ordered In0.2Ga0.8N (Imm2, #44) by PBEsol (remark: doubtful) -> ε(0) 11.5
Hg2SiGeP4 (I-4, #82) by PBEsol (remark: doubtful) -> ε(0) 19.3
Rb2AuAs (Cmcm, #63) by r2SCAN (remark: doubtful) -> ε(0) 11.3
AlPOTeSe2 (P1, #1) by PBEsol -> ε(0) 9.9
KNaZn2P2 (P-3m1, #164) by PBEsol (remark: doubtful) -> ε(0) 13.2
YGaCO (R-3m), -4.5% uniaxial strain along [1-100], other dimensions held by r2SCAN -> ε(0) 18.0
Ba2AlTaO6 (barium aluminum tantalate) (Fm-3m, #225), at 2 GPa by LDA -> ε(0) 20.9
ScAgSeTe (R-3m), at 1 GPa by r2SCAN -> ε(0) 24.5
ScGa4N5 (I4/m) by PBEsol -> ε(0) 246.3
Ca2Hf3O8 (C2/m, #12) by r2SCAN -> ε(0) 14.5
NaBr (P42/mnm) by PBEsol -> ε(0) 3.9; vs measured: NaBr (Fm-3m): static permittivity 6.44 (298 K, at 1.6 kHz)
BeZn3Te4 (P-43m, #215), (001) plane strained biaxially by +3% by PBEsol -> ε(0) 11.2